## ZrSeS (P3m1)
optB88-vdW results
theoretical direct gap Eg^dir: 1.22 eV

## RbAg₂SbS₄ (P3₂21)
BLYP results
remark: it relaxed far from the starting structure
theoretical direct gap Eg^dir: 1.29 eV